DFT results

Within r2SCAN+rVV10, a gain peak (mostly the O-H stretch of hydrogen-bonded OH bonded to Si; the 3rd highest in wavenumber of 3 such) in the infrared difference spectrum (after less before, reacting groups only, field normal to the surface, 20 cm-1 line width) of the step O-H* + Si(nPr)(OMe)3 → O-Si(OMe)3* + C3H8 on α-cristobalite SiO2(101) surface with 4.9 single silanol groups per nm² (1.6 nm² surface cell) (remark: not checked against measurements; the product may have lower forms) is found to have a gain in integrated IR intensity per cell, taken as that of one line of matching height of 260 km/mol.